Computed values

cubic K2SnBr6 (Fm-3m), (311) surface, ending in Br (out of KBr3) over KBr2 (out of KBr3) and Sn, from the bulk band edges by hybrid DFT (HSE06) => electron affinity 5.2 eV
TiZrF<sub>6</sub> (#166), (01-12) surface plane, F termination above ZrTiF<sub>4</sub>, from the bulk band edges by hybrid DFT (HSE06) => electron affinity 2.5 eV
NaMnC<sub>3</sub>N<sub>3</sub> (#148), (01-12) surface plane, Na (out of NaC) termination above N, C (out of NaC) and N, from the bulk band edges by hybrid DFT (HSE06) => electron affinity 4.5 eV
NdSF (P4/nmm), (100) surface, ending in half a plane of NdSF over NdSF, from the bulk band edges by DFT (r2SCAN) (remark: 4f levels left out) => electron affinity 4.1 eV